According to HSE06, VRu3(0001) surface in P63/mmc (slab thickness = 4.2 Å) (remark: doubtful: it includes the strain energy of another functional's geometry) has an E_surf of 2.37 J/m².